Relaxed structures from a DFT study of a neutral Al atom on In's site in clean InP(111)A-2×2

They can include metastable forms and reference structures, such as a clean host or a free molecule. Learned potentials proposed many of the starting structures, and made any amorphous part.

A slab (AlH9In56P60), relaxed in r2SCAN+rVV10 with the first 33 atoms held:
126
Lattice="14.4172 0 0 7.2086 12.4857 0 0 0 27.5" pbc="T T F"
H 12.014 0 6
H 1.201 2.081 6
H 8.41 2.081 6
H 4.806 4.162 6
H 8.41 6.243 6
H 15.619 6.243 6
H 12.014 8.324 6
H 8.41 10.405 6
H 15.619 10.405 6
P 4.806 0 7.43
P 12.014 0 7.43
P 1.201 2.081 7.43
P 8.41 2.081 7.43
P 4.806 4.162 7.43
P 12.014 4.162 7.43
P 8.41 6.243 7.43
P 15.619 6.243 7.43
P 4.806 8.324 7.43
P 12.014 8.324 7.43
P 8.41 10.405 7.43
P 15.619 10.405 7.43
In 0 0 8.28
In 7.209 0 8.28
In 3.604 2.081 8.28
In 10.813 2.081 8.28
In 7.209 4.162 8.28
In 14.417 4.162 8.28
In 3.604 6.243 8.28
In 10.813 6.243 8.28
In 7.209 8.324 8.28
In 14.417 8.324 8.28
In 10.813 10.405 8.28
In 18.022 10.405 8.28
P 10.789 2.036 10.832
P 3.577 2.125 10.831
P 7.207 4.162 10.805
P 14.466 4.162 10.834
P 17.994 6.198 10.831
P 10.789 6.288 10.832
P 7.259 8.326 10.834
P 14.418 8.325 10.806
P 10.789 10.363 10.832
P 17.998 10.446 10.832
P 7.209 12.484 10.806
P 14.467 12.484 10.834
In 2.426 0.001 11.645
In 5.993 2.059 11.641
In 13.205 2.098 11.645
In 9.635 4.162 11.639
In 13.205 6.225 11.645
In 5.993 6.264 11.641
In 16.843 8.323 11.645
In 5.995 10.385 11.65
In 13.203 10.423 11.65
In 2.402 4.162 11.781
In 9.613 8.327 11.777
In 16.822 12.483 11.777
P 2.408 0.001 14.202
P 6.001 2.075 14.197
P 13.217 2.079 14.203
P 9.617 4.162 14.195
P 6.001 6.248 14.197
P 13.217 6.245 14.203
P 16.825 8.322 14.203
P 13.21 10.402 14.209
P 20.419 10.407 14.209
P 2.404 4.162 14.304
P 9.612 8.33 14.299
P 16.821 12.48 14.299
In 12.028 0.004 15.09
In 1.195 2.065 15.078
In 8.4 2.093 15.054
In 4.827 4.162 15.073
In 12.02 4.162 15.072
In 8.4 6.23 15.054
In 15.612 6.258 15.078
In 4.806 8.326 15.09
In 12.028 8.319 15.09
In 8.399 10.424 15.074
In 15.608 10.384 15.075
In 12.015 12.483 15.09
P 12.001 0.012 17.64
P 1.209 2.08 17.626
P 8.401 2.072 17.596
P 4.818 4.161 17.621
P 12.023 4.162 17.618
P 15.626 6.243 17.625
P 8.4 6.252 17.596
P 12.001 8.31 17.64
P 19.223 8.329 17.643
P 8.405 10.419 17.621
P 15.613 10.39 17.621
P 12.014 12.48 17.643
In 7.229 4.161 18.429
In 14.408 0.01 18.463
In 3.606 2.1 18.521
In 10.782 2.091 18.51
In 14.442 4.162 18.515
In 3.607 6.223 18.521
In 10.781 6.232 18.51
In 7.232 8.334 18.512
In 14.408 8.312 18.464
In 10.794 10.386 18.527
In 18.002 10.422 18.527
In 14.44 12.475 18.512
P 7.344 4.162 21.04
P 14.391 0.03 21.071
P 10.596 2.001 21.092
P 3.513 2.353 21.104
Al 9.753 4.161 21.11
P 14.709 4.163 21.098
P 3.514 5.969 21.104
P 10.597 6.322 21.092
P 14.392 8.295 21.071
P 7.529 8.35 21.092
P 10.651 10.17 21.11
P 17.861 10.637 21.111
P 14.737 12.461 21.092
In 2.577 0.031 21.209
In 5.984 1.935 21.19
In 13.082 2.271 21.199
In 13.082 6.053 21.198
In 5.985 6.39 21.19
In 16.995 8.291 21.209
In 20.329 10.252 21.201
In 13.12 10.557 21.201

A slab (AlH9In56P60), relaxed in r2SCAN+rVV10 with the first 33 atoms held:
126
Lattice="14.4172 0 0 7.2086 12.4857 0 0 0 27.5" pbc="T T F"
H 12.014 0 6
H 1.201 2.081 6
H 8.41 2.081 6
H 4.806 4.162 6
H 8.41 6.243 6
H 15.619 6.243 6
H 12.014 8.324 6
H 8.41 10.405 6
H 15.619 10.405 6
P 4.806 0 7.43
P 12.014 0 7.43
P 1.201 2.081 7.43
P 8.41 2.081 7.43
P 4.806 4.162 7.43
P 12.014 4.162 7.43
P 8.41 6.243 7.43
P 15.619 6.243 7.43
P 4.806 8.324 7.43
P 12.014 8.324 7.43
P 8.41 10.405 7.43
P 15.619 10.405 7.43
In 0 0 8.28
In 7.209 0 8.28
In 3.604 2.081 8.28
In 10.813 2.081 8.28
In 7.209 4.162 8.28
In 14.417 4.162 8.28
In 3.604 6.243 8.28
In 10.813 6.243 8.28
In 7.209 8.324 8.28
In 14.417 8.324 8.28
In 10.813 10.405 8.28
In 18.022 10.405 8.28
P 0.002 0 10.806
P 7.258 -0.001 10.832
P 10.787 2.037 10.83
P 3.586 2.124 10.834
P 7.207 4.164 10.806
P 14.469 4.162 10.832
P 3.579 6.2 10.831
P 10.787 6.287 10.831
P 7.256 8.33 10.834
P 14.415 8.32 10.808
P 10.788 10.361 10.831
P 17.996 10.447 10.832
In 2.43 0.001 11.643
In 13.205 2.101 11.639
In 9.634 4.162 11.639
In 13.201 6.217 11.649
In 5.994 6.267 11.643
In 16.842 8.323 11.644
In 13.204 10.424 11.644
In 6.002 2.061 11.652
In 20.41 10.39 11.652
In 9.611 -0.001 11.773
In 2.405 4.161 11.776
In 9.61 8.325 11.776
P 2.414 0 14.201
P 6.021 2.077 14.214
P 13.215 2.083 14.194
P 9.614 4.163 14.194
P 13.206 6.227 14.21
P 6.001 6.252 14.201
P 16.823 8.321 14.202
P 13.212 10.406 14.202
P 20.414 10.415 14.214
P 2.406 4.161 14.297
P 9.609 8.326 14.297
P 16.818 12.483 14.293
In 4.813 0.001 15.092
In 12.022 0.016 15.088
In 1.194 2.064 15.063
In 8.42 2.096 15.087
In 12.005 4.146 15.096
In 4.827 4.161 15.067
In 8.4 6.227 15.062
In 15.607 6.255 15.067
In 12.031 8.319 15.067
In 19.221 8.33 15.092
In 8.399 10.423 15.067
In 15.609 10.388 15.068
P 4.837 0.004 17.645
P 11.949 0.12 17.639
P 1.203 2.076 17.608
P 8.547 2.084 17.638
P 4.828 4.158 17.613
P 8.405 6.242 17.608
P 15.605 6.228 17.613
P 12.009 8.304 17.613
P 19.212 8.353 17.645
P 8.396 10.422 17.613
P 15.616 10.4 17.614
P 11.951 4.052 17.653
In 14.379 0.014 18.435
In 7.241 4.136 18.435
In 14.414 8.318 18.449
In 7.279 0.023 18.513
In 3.597 2.099 18.507
Al 10.811 2.076 18.45
In 14.408 4.144 18.495
In 3.594 6.224 18.504
In 10.802 6.225 18.495
In 7.229 8.326 18.507
In 10.802 10.386 18.504
In 18.007 10.477 18.513
P 10.663 1.823 20.824
P 7.202 4.149 21.04
P 21.617 12.474 21.04
In 13.111 2.219 21.098
P 3.451 2.33 21.091
In 9.783 4.14 21.098
P 14.698 4.145 21.082
P 3.454 5.982 21.086
P 10.659 6.476 21.082
P 7.503 8.316 21.091
P 14.412 8.316 21.052
P 10.662 10.145 21.086
P 17.871 10.657 21.101
P 14.712 12.481 21.101
In 5.909 1.911 21.186
In 13.12 6.075 21.179
In 5.916 6.39 21.18
In 17 8.319 21.183
In 5.91 10.234 21.186
In 13.122 10.558 21.183
In 9.784 12.48 21.18

A slab (AlH9In56P60), relaxed in r2SCAN+rVV10 with the first 33 atoms held:
126
Lattice="14.4172 0 0 7.2086 12.4857 0 0 0 27.5" pbc="T T F"
H 12.014 0 6
H 1.201 2.081 6
H 8.41 2.081 6
H 4.806 4.162 6
H 8.41 6.243 6
H 15.619 6.243 6
H 12.014 8.324 6
H 8.41 10.405 6
H 15.619 10.405 6
P 4.806 0 7.43
P 12.014 0 7.43
P 1.201 2.081 7.43
P 8.41 2.081 7.43
P 4.806 4.162 7.43
P 12.014 4.162 7.43
P 8.41 6.243 7.43
P 15.619 6.243 7.43
P 4.806 8.324 7.43
P 12.014 8.324 7.43
P 8.41 10.405 7.43
P 15.619 10.405 7.43
In 0 0 8.28
In 7.209 0 8.28
In 3.604 2.081 8.28
In 10.813 2.081 8.28
In 7.209 4.162 8.28
In 14.417 4.162 8.28
In 3.604 6.243 8.28
In 10.813 6.243 8.28
In 7.209 8.324 8.28
In 14.417 8.324 8.28
In 10.813 10.405 8.28
In 18.022 10.405 8.28
P 0 0 10.805
P 10.789 2.037 10.832
P 3.578 2.123 10.832
P 7.208 4.162 10.804
P 14.474 4.162 10.834
P 17.995 6.2 10.832
P 10.789 6.287 10.832
P 7.259 8.325 10.832
P 14.417 8.324 10.805
P 10.784 10.356 10.834
P 17.993 10.454 10.834
P 14.467 12.484 10.832
In 5.995 2.059 11.639
In 13.206 2.103 11.642
In 9.636 4.162 11.639
In 13.206 6.221 11.642
In 5.995 6.264 11.639
In 16.843 8.326 11.642
In 13.202 10.424 11.642
In 20.41 10.385 11.642
In 9.635 12.483 11.642
In 9.608 0.006 11.786
In 2.41 4.162 11.786
In 9.608 8.317 11.786
P 6.004 2.075 14.194
P 13.218 2.085 14.199
P 9.618 4.162 14.194
P 6.004 6.248 14.194
P 13.218 6.239 14.199
P 16.823 8.327 14.199
P 13.211 10.405 14.199
P 20.42 10.404 14.199
P 9.614 12.482 14.199
P 9.603 0.014 14.312
P 2.42 4.162 14.312
P 9.603 8.309 14.312
In 4.805 -0.001 15.08
In 12.029 0.003 15.068
In 1.197 2.066 15.068
In 8.391 2.114 15.086
In 4.844 4.162 15.086
In 12.015 4.162 15.08
In 8.391 6.209 15.086
In 15.614 6.257 15.068
In 4.805 8.324 15.08
In 12.029 8.32 15.068
In 8.399 10.416 15.068
In 15.608 10.393 15.068
P 12.003 0.017 17.614
P 1.222 2.082 17.614
P 8.34 2.202 17.637
P 4.946 4.161 17.637
P 12.018 4.162 17.631
P 8.34 6.121 17.637
P 15.64 6.241 17.614
P 12.003 8.306 17.614
P 19.221 8.326 17.631
P 8.401 10.386 17.614
P 15.609 10.423 17.614
P 12.013 12.483 17.631
In 0 -0.001 18.445
Al 7.209 4.162 18.405
In 14.417 8.323 18.445
In 7.234 0.042 18.496
In 3.628 2.123 18.496
In 10.764 2.079 18.496
In 14.445 4.161 18.508
In 3.628 6.199 18.496
In 10.764 6.244 18.496
In 7.235 8.281 18.496
In 10.799 10.38 18.507
In 18.008 10.428 18.507
P 7.208 4.163 20.802
P -0.001 0.001 21.047
P 14.417 8.324 21.047
P 7.51 0.011 21.081
P 10.653 1.826 21.081
In 5.922 1.933 21.13
P 3.463 2.346 21.08
In 9.781 4.161 21.13
P 14.7 4.162 21.092
P 3.462 5.977 21.08
In 5.922 6.39 21.131
P 10.654 6.497 21.08
P 7.51 8.313 21.081
P 10.671 10.16 21.092
P 17.88 10.649 21.091
In 2.587 0.01 21.179
In 13.114 2.235 21.179
In 13.114 6.088 21.179
In 17.005 8.312 21.179
In 5.925 10.239 21.179
In 13.133 10.57 21.179

A slab (AlH9In56P60), relaxed in r2SCAN+rVV10 with the first 33 atoms held:
126
Lattice="14.4172 0 0 7.2086 12.4857 0 0 0 27.5" pbc="T T F"
H 12.014 0 6
H 1.201 2.081 6
H 8.41 2.081 6
H 4.806 4.162 6
H 8.41 6.243 6
H 15.619 6.243 6
H 12.014 8.324 6
H 8.41 10.405 6
H 15.619 10.405 6
P 4.806 0 7.43
P 12.014 0 7.43
P 1.201 2.081 7.43
P 8.41 2.081 7.43
P 4.806 4.162 7.43
P 12.014 4.162 7.43
P 8.41 6.243 7.43
P 15.619 6.243 7.43
P 4.806 8.324 7.43
P 12.014 8.324 7.43
P 8.41 10.405 7.43
P 15.619 10.405 7.43
In 0 0 8.28
In 7.209 0 8.28
In 3.604 2.081 8.28
In 10.813 2.081 8.28
In 7.209 4.162 8.28
In 14.417 4.162 8.28
In 3.604 6.243 8.28
In 10.813 6.243 8.28
In 7.209 8.324 8.28
In 14.417 8.324 8.28
In 10.813 10.405 8.28
In 18.022 10.405 8.28
P 0.005 0 10.804
P 10.789 2.036 10.829
P 3.602 2.123 10.841
P 7.207 4.163 10.804
P 14.473 4.16 10.829
P 17.994 6.203 10.829
P 10.777 6.266 10.841
P 7.257 8.327 10.829
P 14.414 8.32 10.804
P 10.786 10.356 10.829
P 17.987 10.464 10.84
P 14.468 12.484 10.829
In 2.433 0.001 11.638
In 13.206 2.101 11.636
In 13.199 6.217 11.638
In 5.994 6.266 11.636
In 16.842 8.329 11.639
In 13.203 10.423 11.636
In 20.408 10.387 11.639
In 6.02 2.06 11.669
In 9.622 4.14 11.669
In 9.602 0.017 11.798
In 2.41 4.158 11.771
In 9.612 8.316 11.771
P 2.43 0.003 14.194
P 6.147 2.077 14.238
P 13.216 2.085 14.19
P 9.545 4.039 14.238
P 6.003 6.25 14.191
P 13.199 6.221 14.194
P 16.816 8.346 14.195
P 13.212 10.406 14.19
P 20.407 10.42 14.195
P 9.542 0.12 14.331
P 2.427 4.158 14.292
P 9.603 8.301 14.292
In 4.84 0.02 15.07
In 11.995 0.02 15.053
In 1.198 2.065 15.056
Al 8.404 2.091 15.051
In 4.859 4.141 15.053
In 11.979 4.142 15.07
In 8.401 6.186 15.053
In 15.61 6.258 15.054
In 12.029 8.319 15.055
In 19.22 8.329 15.074
In 8.401 10.419 15.053
In 15.61 10.431 15.053
P 8.409 2.084 17.439
P 4.802 0.005 17.619
P 12.013 -0.001 17.596
P 15.615 2.08 17.6
P 4.805 4.161 17.595
P 12.012 4.167 17.619
P 8.411 6.243 17.595
P 15.618 6.244 17.599
P 12.017 8.326 17.6
P 19.221 8.326 17.626
P 8.41 10.406 17.599
P 15.619 10.406 17.596
In 7.241 0.026 18.445
In 14.414 -0.001 18.43
In 10.774 2.066 18.445
In 7.221 4.14 18.382
In 14.419 8.326 18.43
In 3.59 2.103 18.497
In 14.436 4.162 18.494
In 3.594 6.222 18.493
In 10.801 6.266 18.497
In 7.232 8.322 18.493
In 10.804 10.388 18.494
In 18.008 10.427 18.5
P 7.522 0.019 21.028
P 10.64 1.819 21.028
P 7.214 4.152 20.988
P 14.42 8.326 21.038
P 21.622 12.484 21.038
In 13.105 2.229 21.148
P 3.459 2.337 21.081
P 14.698 4.153 21.079
P 3.46 5.982 21.076
P 10.663 6.496 21.081
P 7.507 8.319 21.076
P 10.68 10.157 21.078
In 13.144 10.575 21.147
P 17.877 10.655 21.084
In 2.581 0.001 21.175
In 5.919 1.923 21.154
In 9.791 4.159 21.154
In 13.124 6.089 21.175
In 5.923 6.389 21.155
In 17.004 8.318 21.176
In 5.92 10.242 21.176
